Simulation summary

r2SCAN meta-GGA run on Hf2Ag7Au [Amm2] finished: computed band gap = 0.00 eV
optB88-vdW run on Ta-Pd compound Ta2Pd [Fmmm] finished: computed band gap = 0.00 eV
HSE06 hybrid DFT run on Rh3S8 [R-3] finished: computed band gap = 0.00 eV
HSE06 hybrid DFT run on Be2HgZnS4 (beryllium mercury zinc sulfide) [Cm] finished: computed band gap = 2.82 eV
HSE06 hybrid DFT run on Hf-Rh-Pd-Al compound Hf3Rh2PdAl3 [P-62m], (10-10) surface plane, 6.2 Å thick finished: computed band gap = 0.00 eV
r2SCAN+D3(BJ) run on Nb-In compound Nb2In5 [P4/mbm], (100) surface plane, 5.0 Å thick finished: computed band gap = 0.00 eV
HSE12s+SOC run on La-Sc-Al compound LaSc2Al3 [P4/mmm], (110) surface plane, 12.2 Å thick finished: computed band gap = 0.00 eV
HSE06 hybrid DFT run on Ni-Fe compound Ni3Fe [R-3m], (11-20) surface plane, 3.7 Å thick finished: computed band gap = 0.00 eV
TASK run on Zr3TiSi4O16 [C2] finished: computed band gap = 3.12 eV
HSE06 hybrid DFT run on Mo-W-Pt-Ni compound Mo2WPt6Ni3 [Cmmm] finished: computed band gap = 0.00 eV
r2SCAN+D3(BJ) run on Hf2Zr3S7Se3 [Cm] finished: computed band gap = 0.99 eV
DFT-LDA run on MnAlB [C2/m], (010) surface, 8.7 Å film finished: computed band gap = 0.00 eV
DFT-LDA run on Ag3Sc2AlO6 (silver scandium aluminum oxide) [C2/m] finished: computed band gap = 2.01 eV
vdW-DF-C09 run on Ta-Mo compound TaMo10 [C2/m], (100) surface plane, 5.6 Å thick finished: computed band gap = 0.00 eV
HSE06 hybrid DFT run on YTiF6 (yttrium titanium fluoride) [Fm-3m], (001) surface plane, 12.4 Å thick (remark: doubtful) finished: computed band gap = 1.84 eV
HSE12s run on SrCaHgAs2 (strontium calcium mercury arsenide) [Cmc21] finished: computed band gap = 0.80 eV
DFT (PBEsol) run on CdBi2S4 (cadmium bismuth sulfide) [C2/m] finished: computed band gap = 1.22 eV
HSE12s run on P2S3 (diphosphorus trisulfide) [Pmn21], atomically thin sheet, 2L finished: computed band gap = 3.46 eV
HSE06 hybrid DFT run on Ta-W-Mo compound TaW2Mo8 [C2/m], (001) surface plane, 11.9 Å thick finished: computed band gap = 0.00 eV
DFT (PBEsol) run on Ru-Ir-Co compound RuIrCo3, thin film exposing the (010) face, ~7 Å thick, indexed on the ordered crystal's axes, outermost Co replaced by Rh finished: computed band gap = 0.00 eV
HSE06 hybrid DFT run on Cs3RbNa2As2 [P3m1] finished: computed band gap = 0.80 eV
rev-vdW-DF2 run on MgLaRhSi2 (magnesium lanthanum rhodium silicide) [F222] finished: computed band gap = 0.00 eV
HSE06 hybrid DFT run on Y-Pt-Ga-Sn compound Y3PtGa3Sn2 [P-62m], (10-10) surface plane, 18.8 Å thick finished: computed band gap = 0.00 eV
PBEsol+DMFT run on Co-Pt-Ni compound Co3PtNi2, thin film exposing the (100) face, roughly 11 angstroms thick, using the ordered phase's crystallographic axes finished: computed band gap = 0.00 eV